Calculated properties

* a Si dangling bond (backed by three O) near the interface of SiO2 on Si0.5Ge0.5(001) strained to Si, 3.6 Å into the amorphous SiO2 from interface 2, total charge 0, reaction: Si-H + HF → Si-F + H2: r²SCAN (remark: one path at one site in one model; not checked against measurements) ΔE<sub>TS</sub> relative to a lone neutral passivated DB and HF gas 1.15 eV, E<sub>final</sub> − [E(isolated neutral passivated site) + E(HF, gas)] -1.49 eV, reaction energy from isolated reactants to isolated products -1.48 eV